- KBaAuTe (P4/nmm, tetragonal): HSE06 theoretical minimum direct energy gap 2.41 eV, theoretical SOC-corrected band gap 1.95 eV
- InSn3Sb (C2/m, monoclinic), (312) surface: r2SCAN+rVV10 WF 4.40 eV